Simulation summary

Task: estimate the DFT-PBE result for Mn3Ir (P63/mmc) (+1.8% shear strain between [1-100] and [0001]).
Answer: density of states within about 0.2 eV of the Fermi level 1.111 states/eV per atom, energy relative to the unstrained cell 1.924 meV/atom and shear stress 2.958 GPa

Q: What does optB88-vdW give for ordered CdS0.25Se0.25Te0.5 (Pm, No. 6) (under biaxial strain of -1.2% in the (001) plane)?
A: The volume is 32 Å³ per atom.

Q: What does PBE+U give for CoHfF6 (Cmme, No. 67)?
A: The magnetic moment is 0.0 μB per atom.

Task: estimate the MACE-MPA-0 (machine-learned potential) result for Lu2CoIn3 (P63/mmc, No. 194) (+1.2% strain applied along the [0001] axis).
Answer: energy relative to the unstrained cell 1.220 meV/atom and uniaxial stress, positive in tension 1.510 GPa

Task: estimate the DFT-PBEsol result for Sr2HfTiO6 (Pmm2).
Answer: volume 13 Å³ per atom

Task: estimate the vdW-DF2 result for CrFeBr4 (Cm, No. 8).
Answer: formation energy -1.0 eV per atom

Q: What does DFT-PBE give for Fe4Co3Ni (Pmm2) (-2% biaxial strain in the (010) plane)?
A: The density of states within about 0.2 eV of the Fermi level is 1.540 states/eV per atom, the spin polarisation near the Fermi level is 15.57 % and the largest spin moment on one atom is 2.354 μB.

Q: What does DFT-PBE give for ordered AlP0.75As0.25 (R3m, No. 160) (+4.5% shear deformation between [0001] and [11-20])?
A: The hole mass (harmonic mean over directions) is 0.337 m_e, the energy relative to the unstrained cell is 5.418 meV/atom and the shear stress is 1.795 GPa.